Simulation summary

At the r²SCAN level, Ti4MoN4 [I4/m] shows an interband imaginary permittivity ε″ at 0.5 eV of 73, an interband imaginary permittivity ε″ at 0.75 eV of 60, an interband imaginary permittivity ε″ at 1 eV of 40, an interband imaginary permittivity ε″ at 1.25 eV of 34, an interband imaginary permittivity ε″ at 1.5 eV of 27 and an interband imaginary permittivity ε″ at 2 eV of 27.
At the r²SCAN level, Pt3Ca2 [Cmce] shows an interband imaginary permittivity ε″ at 3 eV of 11 and an interband imaginary permittivity ε″ at 5 eV of 5.4.
According to r²SCAN, Sc2Sn3 [Fdd2] has an interband imaginary permittivity ε″ at 3 eV of 18 and an interband imaginary permittivity ε″ at 5 eV of 9.5.
According to r²SCAN, As3P [Pmm2] has an interband imaginary permittivity ε″ at 3 eV of 20 and an interband imaginary permittivity ε″ at 5 eV of 10.
At the r²SCAN level, La6InBi [P4/mmm] shows an interband imaginary permittivity ε″ at 3 eV of 11 and an interband imaginary permittivity ε″ at 5 eV of 7.0.
At the r²SCAN level, LaCuIn6 [P4/mmm] shows an interband imaginary permittivity ε″ at 0.5 eV of 83, an interband imaginary permittivity ε″ at 0.75 eV of 55, an interband imaginary permittivity ε″ at 1 eV of 42, an interband imaginary permittivity ε″ at 1.25 eV of 33, an interband imaginary permittivity ε″ at 1.5 eV of 32 and an interband imaginary permittivity ε″ at 2 eV of 29.
At the r²SCAN level, AlMn6Si [P4/mmm] shows an interband imaginary permittivity ε″ at 0.5 eV of 49, an interband imaginary permittivity ε″ at 0.75 eV of 35, an interband imaginary permittivity ε″ at 1 eV of 24, an interband imaginary permittivity ε″ at 1.25 eV of 24, an interband imaginary permittivity ε″ at 1.5 eV of 22 and an interband imaginary permittivity ε″ at 2 eV of 22.
At the r²SCAN level, Pd2CuIn [P4/mmm] shows an interband imaginary permittivity ε″ at 3 eV of 9.1 and an interband imaginary permittivity ε″ at 5 eV of 5.9.
According to r²SCAN, Sn4Ni5Ba2 [C2/m] has an interband imaginary permittivity ε″ at 0.5 eV of 53, an interband imaginary permittivity ε″ at 0.75 eV of 30, an interband imaginary permittivity ε″ at 1 eV of 23, an interband imaginary permittivity ε″ at 1.25 eV of 21, an interband imaginary permittivity ε″ at 1.5 eV of 16 and an interband imaginary permittivity ε″ at 2 eV of 11.
At the r²SCAN level, Zn8Cu4Sc [I4/mmm] shows an interband imaginary permittivity ε″ at 0.5 eV of 157, an interband imaginary permittivity ε″ at 0.75 eV of 77, an interband imaginary permittivity ε″ at 1 eV of 42, an interband imaginary permittivity ε″ at 1.25 eV of 29, an interband imaginary permittivity ε″ at 1.5 eV of 24 and an interband imaginary permittivity ε″ at 2 eV of 12.
At the r²SCAN level, RhMg11La [C2/m] shows an interband imaginary permittivity ε″ at 0.5 eV of 116, an interband imaginary permittivity ε″ at 0.75 eV of 63, an interband imaginary permittivity ε″ at 1 eV of 41, an interband imaginary permittivity ε″ at 1.25 eV of 31, an interband imaginary permittivity ε″ at 1.5 eV of 27 and an interband imaginary permittivity ε″ at 2 eV of 17.
At the r²SCAN level, Heusler SnPd2Dy shows an interband imaginary permittivity ε″ at 3 eV of 7.7 and an interband imaginary permittivity ε″ at 5 eV of 11.
According to r²SCAN, Al2Pd8B [C2/m] has an interband imaginary permittivity ε″ at 0.5 eV of 100, an interband imaginary permittivity ε″ at 0.75 eV of 49, an interband imaginary permittivity ε″ at 1 eV of 29, an interband imaginary permittivity ε″ at 1.25 eV of 24, an interband imaginary permittivity ε″ at 1.5 eV of 21 and an interband imaginary permittivity ε″ at 2 eV of 18.
According to r²SCAN, Pd4YSr2Sb3 [P-4m2] has an interband imaginary permittivity ε″ at 3 eV of 12 and an interband imaginary permittivity ε″ at 5 eV of 6.7.
At the r²SCAN level, La2RuAgIn [P21/m] shows an interband imaginary permittivity ε″ at 3 eV of 13 and an interband imaginary permittivity ε″ at 5 eV of 6.9.
According to r²SCAN, Ag9In4 [P-43m] has an interband imaginary permittivity ε″ at 3 eV of 7.7 and an interband imaginary permittivity ε″ at 5 eV of 2.8.
According to r²SCAN+rVV10, Ag2Rb2CsCl7 [I4/mmm] has an interband imaginary permittivity ε″ at 0.5 eV of 7.1, an interband imaginary permittivity ε″ at 0.75 eV of 12, an interband imaginary permittivity ε″ at 1 eV of 6.4, an interband imaginary permittivity ε″ at 1.25 eV of 3.3, an interband imaginary permittivity ε″ at 1.5 eV of 1.2 and an interband imaginary permittivity ε″ at 2 eV of 0.72.
According to r²SCAN+rVV10, Bi2Sc4SbSe [P2/m] has an interband imaginary permittivity ε″ at 0.5 eV of 6.7, an interband imaginary permittivity ε″ at 0.75 eV of 9.4, an interband imaginary permittivity ε″ at 1 eV of 11, an interband imaginary permittivity ε″ at 1.25 eV of 12, an interband imaginary permittivity ε″ at 1.5 eV of 13 and an interband imaginary permittivity ε″ at 2 eV of 12.
According to r²SCAN, Sn3Pd2RhSc2Y [Amm2] has an interband imaginary permittivity ε″ at 3 eV of 18 and an interband imaginary permittivity ε″ at 5 eV of 8.1.
At the r²SCAN level, GaPdLaCa [Amm2] shows an interband imaginary permittivity ε″ at 0.5 eV of 60, an interband imaginary permittivity ε″ at 0.75 eV of 54, an interband imaginary permittivity ε″ at 1 eV of 39, an interband imaginary permittivity ε″ at 1.25 eV of 27, an interband imaginary permittivity ε″ at 1.5 eV of 18 and an interband imaginary permittivity ε″ at 2 eV of 12.
At the r²SCAN level, Fe2CrAl [P4/mmm] shows an interband imaginary permittivity ε″ at 3 eV of 19 and an interband imaginary permittivity ε″ at 5 eV of 11.
At the r²SCAN level, Mg2Rh3In3 [Immm] shows an interband imaginary permittivity ε″ at 0.5 eV of 47, an interband imaginary permittivity ε″ at 0.75 eV of 29, an interband imaginary permittivity ε″ at 1 eV of 22, an interband imaginary permittivity ε″ at 1.25 eV of 17, an interband imaginary permittivity ε″ at 1.5 eV of 15 and an interband imaginary permittivity ε″ at 2 eV of 17.
According to r²SCAN, Nb2YbLiO6F [I-4m2] has an interband imaginary permittivity ε″ at 0.5 eV of 0.63, an interband imaginary permittivity ε″ at 0.75 eV of 0.62, an interband imaginary permittivity ε″ at 1 eV of 0.75, an interband imaginary permittivity ε″ at 1.25 eV of 0.47, an interband imaginary permittivity ε″ at 1.5 eV of 0.35 and an interband imaginary permittivity ε″ at 2 eV of 0.34.
At the r²SCAN level, Zn3AuSr2 [Fmmm] shows an interband imaginary permittivity ε″ at 0.5 eV of 63, an interband imaginary permittivity ε″ at 0.75 eV of 26, an interband imaginary permittivity ε″ at 1 eV of 12, an interband imaginary permittivity ε″ at 1.25 eV of 15, an interband imaginary permittivity ε″ at 1.5 eV of 17 and an interband imaginary permittivity ε″ at 2 eV of 8.9.
At the r²SCAN level, RhCa4P [P4/mmm] shows an interband imaginary permittivity ε″ at 3 eV of 6.6 and an interband imaginary permittivity ε″ at 5 eV of 4.5.
According to r²SCAN, In2Ag4La3 [C2/m] has an interband imaginary permittivity ε″ at 3 eV of 7.2 and an interband imaginary permittivity ε″ at 5 eV of 6.0.
According to r²SCAN, InPtRhTi [I-4m2] has an interband imaginary permittivity ε″ at 0.5 eV of 46, an interband imaginary permittivity ε″ at 0.75 eV of 34, an interband imaginary permittivity ε″ at 1 eV of 28, an interband imaginary permittivity ε″ at 1.25 eV of 24, an interband imaginary permittivity ε″ at 1.5 eV of 19 and an interband imaginary permittivity ε″ at 2 eV of 30.
At the r²SCAN level, SnGaCa4 [C2/c] shows an interband imaginary permittivity ε″ at 3 eV of 6.8 and an interband imaginary permittivity ε″ at 5 eV of 4.9.
According to r²SCAN, Pd2Mg2Sr [I4/mmm] has an interband imaginary permittivity ε″ at 0.5 eV of 70, an interband imaginary permittivity ε″ at 0.75 eV of 47, an interband imaginary permittivity ε″ at 1 eV of 30, an interband imaginary permittivity ε″ at 1.25 eV of 20, an interband imaginary permittivity ε″ at 1.5 eV of 14 and an interband imaginary permittivity ε″ at 2 eV of 7.5.
According to r²SCAN, Ru5TiHf4 [P4/mmm] has an interband imaginary permittivity ε″ at 3 eV of 20 and an interband imaginary permittivity ε″ at 5 eV of 15.
At the r²SCAN level, Ga9Pd2Sc3 [Immm] shows an interband imaginary permittivity ε″ at 3 eV of 18 and an interband imaginary permittivity ε″ at 5 eV of 9.7.
At the r²SCAN level, ZrMg [P-3m1] shows an interband imaginary permittivity ε″ at 3 eV of 13 and an interband imaginary permittivity ε″ at 5 eV of 3.9.